{"compound": "amorphous InGaZnO4 generated with a cooling rate of 3 K/ps", "system": "In atom (bonded to 6 O; 3.93 Å from the defect) at interstitial H (charge +1; as a hydroxyl; nearest metals Ga at 2.3 Å, Ga at 2.4 Å, In at 2.6 Å, Ga at 3.0 Å and Ga at 3.0 Å)", "method": "DFT-r2SCAN", "remark": "such values missed their lab check, which had only other elements; a learned potential made the glass", "quadrupole coupling constant C_Q of ¹¹⁵In [MHz]": -252, "electric field gradient asymmetry parameter": 0.32}
{"compound": "amorphous In-Ga-Zn oxide (In:Ga:Zn = 5:1:6)", "system": "In atom (bonded to 5 O; 2.76 Å from the defect) at an O vacancy (charge +2; the missing O was bonded to 1 In, 1 Ga and 1 Zn; nearest metals Zn at 2.4 Å, Ga at 2.7 Å, In at 2.8 Å, Zn at 3.2 Å and Zn at 3.3 Å)", "method": "DFT-r2SCAN", "remark": "such values missed their lab check, which had only other elements; a learned potential made the glass", "quadrupole coupling constant C_Q of ¹¹⁵In [MHz]": 307, "electric field gradient asymmetry parameter": 0.35}